DFT results

amorphous SiO2 surface with OH at an areal density of 4.1 nm⁻², O atom (in O2S; bonded to S) of reacted SO2 (inserted into a surface Si-O bond), areal coverage of 0.69 per square nanometer
functional: r2SCAN on r2SCAN+rVV10 geometries
remark: one small patch, and a learned potential made the glass; the surface is metastable, as it has a lower form; other products may be lower
ground-state partial charge on O from Bader analysis: -1.29 e
final-state Bader charge of O, including the core-hole charge: -0.72 e
Bader electrons gained by the adsorbate upon core-hole creation (overestimates the charge transfer): 0.25

monoclinic hafnium dioxide (P21/c, no. 14), nickel at an interstitial site (Ni_i), net charge 0 e
functional: DFT (r2SCAN)
O Bader charge averaged over 2 atoms of the type with the lower signed value among 2 types 2.8 Å from the defect center: -1.33 e
Bader charge of one O atom 2.8 Å from the defect center (higher value of the 2 types at that distance): -1.29 e
net atomic charge from Bader analysis for one O atom 3.0 Å from the center of the defect: -1.36 e
net atomic charge from Bader analysis for one Hf atom 3.0 Å from the center of the defect: 2.65 e
net atomic charge from Bader analysis for one O atom 3.2 Å from the center of the defect: -1.30 e
net atomic charge from Bader analysis for one Hf atom 4.8 Å from the center of the defect: 2.66 e

α-aluminium oxide (R-3c, no. 167), aluminum-site carbon neighboring oxygen-site nitrogen (C_Al–N_O), net charge 0 e
functional: DFT (r2SCAN)
average net Bader charge of 2 oxygen atoms at a distance of 1.8 Å from the defect centre: -1.40 e
net atomic charge from Bader analysis for one Al atom 2.3 Å from the center of the defect: 2.50 e
average net Bader charge of 2 aluminum atoms at a distance of 2.5 Å from the defect centre: 2.50 e
average net Bader charge of 2 oxygen atoms at a distance of 2.6 Å from the defect centre: -1.67 e
average net Bader charge of 2 oxygen atoms at a distance of 2.7 Å from the defect centre: -1.64 e
net atomic charge from Bader analysis for one O atom 2.8 Å from the center of the defect: -1.68 e